Simulation summary

With r²SCAN, we obtain for the (001) face of VNbO$_4$ (space group C2/m, monoclinic) (6.2-Å-thick slab) an electron affinity (EA) of 3.72 eV.

Calculations on a sheet of SrI2 (space group R-3m) (3 layers) with HISS yield an electron affinity (EA) of 2.38 eV.

Calculations on the (100) face of Cd$_3$SnSe$_4$ (space group I$\bar{4}$2m, tetragonal) (9.4-Å-thick slab) with HISS yield an electron affinity (EA) of 5.19 eV.

Calculations on a (100) slab of Zn$_2$Ge$_3$O$_8$ (~10 Å thick, indexed on the ordered crystal's axes) with HSE12s yield an electron affinity (EA) of 3.13 eV.